Computed values

r²SCAN+U predicts that CuFeO3 in R-3 has a shear modulus of 91 GPa and a Young's modulus of 239 GPa.